Calculated properties

Calculations on antimonselite (Sb$_{2}$Se$_{3}$) with r2SCAN and r2SCAN+rVV10 yield a static k value of 73. When Sb2Se3 (Pnma) is measured, the static permittivity is 110 (298 K, approximate, 10-16.5 GHz). With DFT-r2SCAN, we obtain for MgV$_{2}$O$_{6}$ (space group C2/m) a static k value of 11. Calculations on 24R-SiC with DFT-r2SCAN yield a static k value of 10. Experimentally, SiC (4H, P63mc) has a static permittivity of 10.2. Calculations on CuTaO$_{3}$ (space group C2/m) with DFT-r2SCAN yield a static k value of 13. Calculations on ScNbIr2Sb2 (space group Pmn21) with DFT-r2SCAN yield a static k value of 23. Calculations on BaMgS$_{2}$ (space group Pnma) with r2SCAN and r2SCAN+rVV10 yield a static k value of 11. With DFT-r2SCAN, we obtain for HoN (space group Fm-3m) a static k value of 102. Calculations on orthorhombic Cs$_{2}$MoO$_{4}$ with DFT-r2SCAN yield a static k value of 7. Calculations on Rb2(OH)Br (space group P21/m) with r2SCAN and r2SCAN+rVV10 yield a static k value of 5. With r2SCAN and r2SCAN+rVV10, we obtain for Ga$_{5}$As$_{3}$Se$_{3}$ (space group Pmm2) a static k value of 12. With r2SCAN and r2SCAN+rVV10, we obtain for trigonal Se (space group P3121) a static k value of 12. Experimentally, it has a static permittivity of 8.5 (hexagonal, 300 K). Calculations on SrZrSe$_{3}$ (space group Pnma) with r2SCAN and r2SCAN+rVV10 yield a static k value of 26. Calculations on FeAsSe (space group P2$_{1}$/c) with DFT-r2SCAN yield a static k value of 34. Calculations on Sr2In2O5 (space group C2/m) with DFT-r2SCAN yield a static k value of 14. Calculations on Ba$_{3}$Ga$_{2}$O$_{6}$ (space group I4/mmm) with DFT-r2SCAN yield a static k value of 18. Calculations on RuP$_{3}$O$_{9}$ (space group P2$_{1}$/c) with r2SCAN and HSE06 yield a static k value of 5. With DFT-r2SCAN, we obtain for NaLiSe (space group Pnma) a static k value of 9. With r2SCAN+U and HSE06, we obtain for Cs$_{2}$FeO$_{4}$ (space group Pnma) a static k value of 7. With r2SCAN+U and HSE06, we obtain for VO$_{2}$ (space group P-1) a static k value of 31. Experiment gives VO2 (monoclinic, P21/c) a static permittivity of 30 (low-temperature insulating phase, approximate). Calculations on Na$_{2}$SnF$_{6}$ (space group P4$_{2}$/mnm) with DFT-r2SCAN yield a static k value of 4. Calculations on Sr$_{2}$GeS$_{8}$O$_{28}$ (space group P2$_{1}$/c) with DFT-r2SCAN yield a static k value of 5. Calculations on Mg3MoN4 (space group Pmn21) with DFT-r2SCAN yield a static k value of 10. Calculations on CaNb$_{3}$O$_{8}$ (space group Cm) with PBEsol+U yield a static k value of 46. With r2SCAN and r2SCAN+rVV10, we obtain for K2AuP (space group Cmcm) a static k value of 11. With DFT-r2SCAN, we obtain for Ba2Zn2As2O (space group C2/m) a static k value of 23. Calculations on ZrO$_{2}$ (space group Pnma) with DFT-r2SCAN yield a static k value of 18. When ZrO2 (phase not stated) is measured, the static permittivity is 24 (approximate, gate dielectric). Calculations on Mg$_{2}$ZnO$_{3}$ (space group Cc) with DFT-r2SCAN yield a static k value of 6. Calculations on Ba5Ir2O9 (space group P321) with DFT-r2SCAN yield a static k value of 18. With r2SCAN and r2SCAN+rVV10, we obtain for Ba$_{2}$ZnAsN (space group P2$_{1}$/m) a static k value of 22. With r2SCAN and r2SCAN+rVV10, we obtain for CdI2-type MgCl$_{2}$ a static k value of 5. Calculations on KVO(PO$_{4}$) (space group P2$_{1}$2$_{1}$2$_{1}$) with r2SCAN+U and HSE06 yield a static k value of 5. Calculations on NdMoBO$_{6}$ (space group P2$_{1}$/c) with DFT-r2SCAN yield a static k value of 13.